DFT results

r2SCAN shifted to the HSE06 gap+SOC run on LaIrF₆ [#163] finished: ordinary refractive index at 589 nm = 1.60, refractive index n_c at 589 nm = 1.63
r2SCAN run on ScSbO₃ [#160] finished: energy separation between the two highest valence bands = 0.55 eV
r2SCAN+U+rVV10 run on CrIrCl6 [C2] finished: m_h* (∥ layers) = 3.3 m₀, DOS effective mass m*_DOS (holes) = 2.9 m₀, N_V (300 K) = 1.3e+20 cm⁻³, separation of the two highest valence bands in the VBM spin channel = 0.14 eV, absolute VBM↑–VBM↓ separation = 0.01 eV
r2SCAN run on Yb₄Mg₄Fe₃H₂₂ [#215] finished: bulk-to-shear modulus ratio = 1.40, longitudinal wave velocity = 4.94 km/s, transverse sound velocity = 2.99 km/s, average elastic wave velocity v_m = 3.31 km/s, Debye temperature θ_D = 481 K, glass limit of κ_lat = 1.4 W m⁻¹ K⁻¹
r2SCAN run on Ba2NiPdZn6 [Fm-3m] finished: ω_p = 2.80 eV, √⟨v_F²⟩ = 4.64 ×10⁵ m/s, electrical resistivity times electron MFP = 32.4 ×10⁻¹⁶ Ω m²
r2SCAN run on Zr₆Co₂Sn [#71], tin-119 Mössbauer spectra finished: average isomer shift relative to CaSnO₃ or SnO₂ = 1.62 mm/s
r2SCAN run on Ti₆ZnAl [#123] finished: spectral width of the hyperbolic regime = 0.00 eV, mean imaginary dielectric constant ε₂ due to interband transitions at wavelengths of 800 to 2500 nm = 48
r2SCAN run on Sr₂MgGa₃Al₄ [#115] finished: formation energy = -0.4 eV atom⁻¹